Q: What does r2SCAN+rVV10 give for KMnZrSe<sub>3</sub> (potassium manganese zirconium selenide) (space group Cmcm)?
A: The band center ε_4p − E<sub>F</sub> of occupied Se states is -3.84 eV.

Task: estimate the r2SCAN+rVV10 result for La<sub>5</sub>Bi<sub>4</sub>Te (lanthanum bismuth telluride) (space group Immm).
Answer: band center ε_6p − E<sub>F</sub> of occupied Bi states -2.18 eV, Te 5s electron count per atom (filled states) 1.6, band center ε_5s − E<sub>F</sub> of occupied Te states -12.04 eV, Te 5p electron count per atom (filled states) 4.5 and band center ε_5p − E<sub>F</sub> of occupied Te states -3.80 eV

Q: What does r2SCAN+rVV10 give for Sr2GaBiAs (space group P21/m)?
A: The band center ε_6p − E<sub>F</sub> of occupied Bi states is -2.49 eV, the As 4s electron count per atom (filled states) is 1.7, the band center ε_4s − E<sub>F</sub> of occupied As states is -10.58 eV, the As 4p electron count per atom (filled states) is 4.5 and the band center ε_4p − E<sub>F</sub> of occupied As states is -2.32 eV.

Task: estimate the r2SCAN+rVV10 result for IrIn4S2 (space group C2/m).
Answer: band center ε_3p − E<sub>F</sub> of occupied S states -3.61 eV